Simulation summary

According to HSE12s, the (001) surface of La4YSe5 in I4/m (6.0 Å film) has a work function of 2.69 eV.